First-principles data

GGA-PBE gives V_Cu⁰ (6-fold site) in SrCu₅ (P6/mmm, #191) (under +3% of biaxial strain in the (0001) plane, 36-atom cell, Sr-rich) a defect formation enthalpy ΔHf of 0.69 eV.